| crystal | symmetry | system | theory | remark | lowest threshold displacement energy (for any lasting damage, of 34 directions tried) [eV] | lowest threshold displacement energy (for a Frenkel pair, not necessarily of the struck atom, of 34 directions tried) [eV] |
|---|---|---|---|---|---|---|
| silicon (Si) | No. 227 | recoiling Si atom, bonded to 4 Si, 144-atom cell at 0 K | r2SCAN molecular dynamics | not checked against measurements; may be too low, as the damage wasn't relaxed | 10.4 | 10.4 |